Calculated properties

* Ga on Hf's site near the interface of amorphous HfO2 on amorphous In3GaZn2O8, 5.8 Å into the amorphous HfO2 from interface 1, at a site bonded to 6 O: HISS (remark: one site in one model; a metastable level in HSE06; the same calculation in HSE06 missed its lab check) (0/-1) charge transition level above the VBM of amorphous In3GaZn2O8 0.72 eV